* monoclinic HfO2(001) (aminated, bridging NH2: 3.8 nm⁻², bridging OH: 3.8 nm⁻²), reaction O-H* + MoO2Cl2 → O-MoO2Cl* + HCl at a full inhibitor layer of aniline (bound by aniline + NH2* → C6H6N* + NH3; 3.8 per nm²), 1.06 nm² supercell, gas pressure 10 Pa: transition-state theory on HSE06-D3(BJ)//r²SCAN+rVV10 (remark: not checked against measurements; from a constrained structure, not a true saddle; other bonds change too; the slab has a lower form; with estimated vibrations) log10 of the site-normalised net rate (s⁻¹) at 250 °C, parallel reactions not considered -12.5, log10 of the site-normalised net rate (s⁻¹) at 400 °C, parallel reactions not considered -9.9, log10 of the site-normalised net rate (s⁻¹) at 550 °C, parallel reactions not considered -8.2
* hydroxylated m-ZrO2(-111) with 4.5 bridging OH/nm², reaction O-H* + Ru(C6H6)(chd) → O-Ru(chd)(C6H6·H)* (Ru(C6H6)(chd) = (benzene)(1,3-cyclohexadiene)ruthenium), 1.33 nm² supercell, gas pressure 10 Pa: transition-state theory on rev-vdW-DF2//r²SCAN+rVV10 (remark: this method missed its lab check on sticking probabilities; a higher saddle may lie on the way; a lower path may exist; the product can fall back, so it assumes a further step that takes 1 s; with estimated vibrations) log10 of the site-normalised net rate (s⁻¹) at 150 °C, parallel reactions not considered -19.9, log10 of the site-normalised net rate (s⁻¹) at 250 °C, parallel reactions not considered -18.9, log10 of the site-normalised net rate (s⁻¹) at 350 °C, parallel reactions not considered -18.3, log10 of the site-normalised net rate (s⁻¹) at 450 °C, parallel reactions not considered -17.9
* bare molybdenum(110), reaction MoO2Cl2 → MoOCl2* + O* at a full inhibitor layer of CF3C2H4SH (bound by CF3C2H4SH → C3H4SF3* + ½ H2; 5.9 per nm²), 1.54 nm² supercell, gas pressure 10 Pa: transition-state theory on rev-vdW-DF2//r²SCAN+rVV10 (remark: not checked against measurements; from a constrained structure, not a true saddle; its electronic state is in doubt; the final products' energy is unknown; the top may be a constrained point on the way into the layer; with estimated vibrations) log10 of the site-normalised net rate (s⁻¹) at 250 °C, parallel reactions not considered -39.9, log10 of the site-normalised net rate (s⁻¹) at 400 °C, parallel reactions not considered -31.2, log10 of the site-normalised net rate (s⁻¹) at 550 °C, parallel reactions not considered -25.6
* amorphous Al2O3 with 7.2 OH per 100 Å² of surface, reaction O-[C6H12BO2]* + MoCl5 → O-MoCl4* + [C6H12BO2]Cl at a full inhibitor layer of pinacolborane (bound by HBpin + H* → BC6H12O2* + H2; 2.7 per nm²), less one molecule per cell,, 1.11 nm² supercell, gas pressure 10 Pa: transition-state theory on rev-vdW-DF2//r²SCAN+rVV10 (remark: not checked against measurements; an unconfirmed saddle; one patch of a glass that a learned potential made; the slab has a lower form; with estimated vibrations) log10 of the site-normalised net rate (s⁻¹) at 250 °C, parallel reactions not considered -0.7, log10 of the site-normalised net rate (s⁻¹) at 400 °C, parallel reactions not considered -0.8, log10 of the site-normalised net rate (s⁻¹) at 550 °C, parallel reactions not considered -0.9